First-principles data

[Hf(C6H5O7)(OH)3]²⁻ dianion in the aqueous phase, distorted octahedral, singlet, ligand bound by 1 alcohol OH and 2 carboxyl O, protonated at coordinated alcohol O; ligand, in any protonation state: citrate; ωB97M-V/SMD//B3LYP-D4 with no outer waters; smallest Hf–O_carboxyl WBI: 0.40; max WBI(Hf–O_carboxyl): 0.46; Wiberg bond order from Hf to the ligand's alcohol OH: 0.33; lowest Hf–OH Wiberg bond index: 0.80; Hf–OH Wiberg bond order (highest value): 0.83